First-principles data

amorphous In-Zn oxide (In:Zn = 5:1), In atom (bonded to 5 O; to 6 O without the defect; 1.81 Å from the defect) at an O vacancy (charge +2; the missing O was bonded to 4 In; nearest metals In at 1.8 Å, In at 2.4 Å, In at 2.9 Å, In at 3.0 Å and Zn at 3.2 Å) / LAK on r2SCAN geometries (remark: such values missed their lab check, which had only other elements; a learned potential made the glass) / nuclear quadrupole interaction constant C_Q(¹¹⁵In): -196 MHz
amorphous ternary oxide containing indium and zinc in a mole ratio of 2 to 1, In atom (bonded to 5 O at 2.06 to 2.28 Å), pristine, quenched model 5 / HSE06 on r2SCAN geometries (remark: such values missed their lab check, which had only other elements; a learned potential made the glass) / nuclear quadrupole interaction constant C_Q(¹¹⁵In): -227 MHz
amorphous In-Ga oxide (In:Ga = 2:1), In atom (bonded to 6 O; to 5 O without the defect; 2.71 Å from the defect) at interstitial H (charge +1; as a hydroxyl; nearest metals In at 2.5 Å, In at 2.6 Å, In at 2.7 Å, In at 2.7 Å and Ga at 3.2 Å) / LAK on r2SCAN geometries (remark: such values missed their lab check, which had only other elements; a learned potential made the glass) / nuclear quadrupole interaction constant C_Q(¹¹⁵In): 190 MHz